SrSnHf2O6 (No. 146) by LDA+U => electron effective mass m* 1.25 m_e
NbPtS3Se (No. 156) by r2SCAN+rVV10 => N(E) within ~0.2 eV of EF 0.382 states/eV per atom, VRH shear modulus G 30.34 GPa, isotropic Young's modulus in the Voigt–Reuss–Hill (VRH) scheme 74.70 GPa, second-order elastic constant C11 168.6 GPa, second-order elastic constant C12 46.83 GPa, second-order elastic constant C13 18.80 GPa
Cd2Zn4S5Te (No. 143), -3% (0001) biaxial strain by DFT-HSE06 => calculated band gap Eg 2.61 eV
Ag6Pd (R-3) by MACE-MPA-0 (machine-learned potential) => E_f -0.03 eV/atom